Simulation summary

r2SCAN run on Hf2Ti3VN6 (Pm), O on the N site (O_N) (next to 2 Hf, 2 Ti and 2 V), substituted fraction x = 1/12 finished: substitution energy = -1.75 eV
PBEsol run on Ti3Ta2NbRu6 (Fmm2), V substituting for Ti (site 3 of 3), 1 in 6 finished: substitution energy = 1.23 eV
r2SCAN run on MgCd5Se2Te4 (P3m1), Sb on the Te site (SbTe) (site 3 of 4), substituted fraction x = 1/12 finished: substitution energy = 2.35 eV
r2SCAN run on perovskite strontium ferrate(IV), Cu on the Fe site (CuFe), substituted fraction x = 1/8 (remark: doubtful) finished: substitution energy = 3.23 eV
HSE06 run on Eu2CoS2Te2O14 (P-1), Se on the O site (SeO) (site 7 of 7), substituted fraction x = 1/28 finished: substitution energy = 4.02 eV
PBEsol run on titanium(II) sulfide (P63/mmc), B on the S site (BS), substituted fraction x = 1/18 finished: substitution energy = 3.01 eV
HSE06 run on In8GaSn6 (R-3), Cd on the In site (CdIn) (13-fold site), substituted fraction x = 1/16 finished: substitution energy = 0.05 eV
r2SCAN run on ordered InP0.5Sb0.5 (P1), Ge on the Sb site (GeSb) (site 2 of 2), substituted fraction x = 1/9 (remark: doubtful) finished: substitution energy = 0.99 eV